Simulation summary

When the initial uptake of tris(dimethylamino)silane after the inhibitor aniline (100 Pa; a layer with a one-molecule gap in each cell wherever it stays) on pristine W(110) compared with an amorphous Si₃N₄ surface carrying 4.3 NH₂ and 4.3 NH groups per nm² (precursor gas at 10 Pa) is calculated with transition-state theory on optB88-vdW//r2SCAN+rVV10 (no better than guessing on published processes) (remark: r2SCAN+rVV10 missed its lab check on sticking probabilities; first steps on ideal surfaces, not a film's selectivity; one patch of a glass that a learned potential made; the reference surface relaxed to a lower form; the slab has a lower form; this approach missed its lab check on selectivity; uptake on W(110) is rough), the base-10 logarithm of the uptake rate on W(110) relative to Si₃N₄ at 150 °C is 10.6, the base-10 logarithm of the uptake rate on W(110) relative to Si₃N₄ at 250 °C is 9.9 and the base-10 logarithm of the uptake rate on W(110) relative to Si₃N₄ at 350 °C is 9.3.